Computed values

At the r2SCAN meta-GGA level, MgAgAu14 (space group No. 123) shows an atomic volume of 17 Å3/atom.